{"compound": "bare W(110) surface", "system": "reaction Ru(tmm)(CO)3 → C7H5O3Ru* + H* (by C-H scission; Ru(tmm)(CO)3 = tricarbonyl(trimethylenemethane)ruthenium) at a full inhibitor layer of acetic acid (bound by AcOH → C2H3O2* + ½ H2; 7.4 per nm²), less one molecule per cell,, surface cell area 1.48 nm²", "method": "r2SCAN+rVV10", "reacting C-H distance at the transition state [Å]": 1.69, "reacting H-W distance at the transition state [Å]": 2.22, "reacting C-W distance at the transition state [Å]": 2.16}